First-principles data

Crystal; Symmetry; Case; Theory; Remark; Result
low-density amorphous structure of InGaZnO4 at 4.75 grams per cubic centimetre; -; "Zn atom (bonded to 3 O; 3.69 Å from the defect) at interstitial H (charge -1; as a hydroxyl; nearest metals Ga at 2.3 Å, Zn at 2.4 Å, In at 2.6 Å, Zn at 2.9 Å and In at 3.0 Å)"; r2SCAN; "such values missed their lab check; a learned potential made the glass; metals trap two of the electrons, and in HSE06 such forms are almost never as stable as charge +1"; "quadrupole coupling C_Q of ⁶⁷Zn 48.8 MHz; field-gradient asymmetry η 0.55"
Os; P63/mmc; -; r²SCAN + Boltzmann transport with electron-phonon scattering; this method missed its lab check on Hall coefficients for a constant mean free path; "ordinary weak-field Hall coefficient at 295 K (negative if electron-like) (field along a) 1.25 ×10⁻¹⁰ m³/C; ordinary weak-field Hall coefficient at 295 K (negative if electron-like) (field along c) 0.893 ×10⁻¹⁰ m³/C; ordinary weak-field Hall coefficient at 295 K (negative if electron-like) (averaged over directions) 1.13 ×10⁻¹⁰ m³/C; phonon-limited Hall mobility at 295 K (from the means over directions) 16 cm²/(V s)"
elementary step SiCl* + H* → HCl* + Si* on NiSi(111) with mixed Ni/Si termination; -; -; r²SCAN+rVV10//rev-vdW-DF2; not checked against measurements; reaction energy (each species adsorbed separately) 1.72 eV
amorphous Si3N4 film surface with NH2 and NH site densities of 4.3 and 4.3 nm⁻², respectively; -; "reaction C11H19O2* + H2 → Hthd + H* at a full inhibitor layer of 2,2,6,6-tetramethyl-3,5-heptanedione (enol) (bound by Hthd + NH2* → C11H19O2* + NH3; 1.7 per nm²), in-plane cell area 1.16 nm²"; rev-vdW-DF2//r²SCAN+rVV10; "r2SCAN+rVV10 missed its lab check on layers' densities and losses; its edge-sharing tetrahedra may be unusually reactive; one patch of a glass that a learned potential made; the slab has a lower form"; "reaction energy (from the separated reactants to the adsorbed products) 0.28 eV; reaction energy (from the separated reactants to the separated products) 0.99 eV; desorption energy of the gaseous product 0.72 eV"
polar orthorhombic (Pca21) HfO2 with Sc on 3.12% of the cation sites and F on 1.56% of the anion sites; -; stress-free, one quasi-random Hf31ScO63F cell, single domain, axis 1 the long one and 3 along the polarization as counted from fluorite; LDA; not checked against measurements; "piezoelectric constant d33 -2.4 pm/V; piezoelectric constant d31 -1.4 pm/V; piezoelectric constant d32 -1.8 pm/V; piezoelectric constant d15 -1.7 pm/V; piezoelectric constant d24 7.1 pm/V; piezoelectric constant d33,f of a clamped film (along c) -3.51 pm/V"
the aqueous cleavage of the Ge-O bond of Ge(OH)2F-OSiH3 (a cluster model of SiGe's oxide) by H2O2 (keeping its O-O bond); -; 3 further explicit waters, etchant at 1 mol/L, associative path; LC-ωPBE-D3(BJ)/SMD//B3LYP-D4; this method missed its lab check; Gibbs energy of the product complex relative to the separated reactants (25 °C) 40.3 kJ/mol
indium(III) phosphide; -; indium-site manganese (Mn_In), defect charge -1, spin moment 5 μB, concentration 1·10²⁰ cm⁻³, neglecting scattering by free electrons and holes; PBEsol (partly with r²SCAN force constants) + T-matrix and Boltzmann transport; "the same calculation in r2SCAN missed its lab check on dopants that give free carriers; the defect's scattering is probably a little low; leaves out scattering by the defect's spin or reorientation; the change in the bonds probably reaches beyond the atoms calculated"; "lattice thermal conductivity at 300 K (free paths limited by boundaries to 20 nm) 3.70 W/(m K); lattice thermal conductivity at 300 K (free paths limited by boundaries to 100 nm) 8.31 W/(m K); lattice thermal conductivity at 300 K (free paths limited by boundaries to 1000 nm) 17.6 W/(m K)"
baddeleyite-type hafnium dioxide; -; hydrogen interstitial neighboring hafnium-site yttrium (H_i–Y_Hf), charge 0, atom: Hf with 7 O at 2.08 to 2.18 Å and 1 H at 2.34 Å, 2.3 Å from the defect; PBEsol ΔSCF on r²SCAN geometries; "such values missed their lab check, which had only other elements; the frozen core may make Hf's shifts 10 to 20% too large"; core-level Hf 4f binding-energy shift (relative to the perfect crystal) 0.17 eV
Be-substituted InP (F-43m, 3.7% Be occupancy on the In site, 7.3×10²⁰ cm⁻³); -; r2SCAN+rVV10 cell dimensions of the dopant-free crystal, periodic dopants in the neutral charge state, local point group -43m; r2SCAN; not checked against measurements; "mean nearest-neighbor distance of Be 2.278 Å; displacement of Be from the lattice site 0.00 Å; mean nearest-neighbor distance of the replaced atom in the undoped host 2.549 Å"
a 3-layer stack of MoS2 in AbA CaC AbA stacking; -; sites lettered from the bottom, anions in capitals, doped by two symmetric gates, carriers at 300 K, atoms held fixed; rev-vdW-DF2; not checked against measurements; "share of the carriers on layer 1 from the bottom with 0.3×10¹³ holes per cm² 0.22; share of the carriers on layer 2 from the bottom with 0.3×10¹³ holes per cm² 0.55; share of the carriers on layer 3 from the bottom with 0.3×10¹³ holes per cm² 0.22; share of the carriers on layer 1 from the bottom with 0.3×10¹³ electrons per cm² 0.22; share of the carriers on layer 2 from the bottom with 0.3×10¹³ electrons per cm² 0.55; share of the carriers on layer 3 from the bottom with 0.3×10¹³ electrons per cm² 0.22"
AlN(10-10), with one OH on each top Al and one H on each top N, after adsorbing 6.5 HCl per nm²; -; 0.93 nm² slab cell; r²SCAN+rVV10; "a rebuilt layer, which a real surface needn't reach; from a provisional projection; the starting surface has a lower form"; "mean H-N ICOHP (added H bonded to 1 N) -8.47 eV; mean H-N bond order ICOBI (added H bonded to 1 N) 0.80"
amorphous In-Zn-O with In:Zn = 1:1; -; "Zn atom (bonded to 4 O; 3.43 Å from the defect) at an O vacancy holding two H (charge +2; as one H on metal and a hydroxyl; the missing O was bonded to 4 In; nearest metals In at 2.0 Å, In at 2.1 Å, In at 2.4 Å, In at 2.6 Å and In at 3.5 Å)"; LAK on r²SCAN geometries; "such values missed their lab check; a learned potential made the glass"; quadrupole coupling C_Q of ⁶⁷Zn 12.8 MHz
gas-phase dissociative electron attachment e⁻ + SnMe(OH)2 → SnMe(OH)⁻ + OH; -; -; r²SCAN-D4//ωB97X-D3(BJ); not checked against measurements; thermochemical threshold energy at 0 K 1.80 eV
corundum-type gallia; -; O vacancy, +2 charge state, 1 × 10²⁰ defects per cm³, excluding phonon scattering by free carriers; PBEsol (partly with r²SCAN force constants) + T-matrix and Boltzmann transport; "the same calculation in r2SCAN missed its lab check on dopants that give free carriers; the defect's scattering is probably a little low; the change in the bonds probably reaches beyond the atoms calculated; a lower structure may have been missed; this charge state may not be the stable one"; "mean phonon-defect scattering rate (1.5 THz) 4.2 ns⁻¹; mean phonon-defect scattering rate (2 THz) 14 ns⁻¹; mean phonon-defect scattering rate (3 THz) 68 ns⁻¹; mean phonon-defect scattering rate (4 THz) 75 ns⁻¹; mean phonon-defect scattering rate (6 THz) 66 ns⁻¹; mean phonon-defect scattering rate (8 THz) 130 ns⁻¹"
gas-phase reaction CH3C(O)NCH2 → CH3CO + CH2N; -; -; CCSD(T)//PBE0-D3(BJ); not checked against measurements; reaction enthalpy at 298 K 304.6 kJ/mol
Ti2AlC; #194; migration of the oxygen interstitial, slowest axis ∥ [001]; r²SCAN+rVV10 + harmonic transition-state theory on rescaled r²SCAN geometries and vibrations; "not checked against measurements; one saddle of the network is mostly a move of host atoms, with an assumed prefactor; reaching this path from the most stable site may cost more"; "log10 of the diffusivity in m²/s (100 °C) -67.6; log10 of the diffusivity in m²/s (400 °C) -40.0; log10 of the diffusivity in m²/s (800 °C) -27.2; activation energy of diffusion (Arrhenius slope at 400 °C) 4.58 eV; log10 of the diffusion prefactor D0 in m²/s (400 °C) -5.7"